DFT results

[a collision-limit estimate on PBE0-D3(BJ) with Lindemann falloff] gas-phase reaction CH3CCC(CH3)O → CH3C(O)CCCH2 + H (remark: not checked against measurements): log10 of the upper limit to the rate constant in s⁻¹ at 300 °C in 100 Pa of N2 = -15.8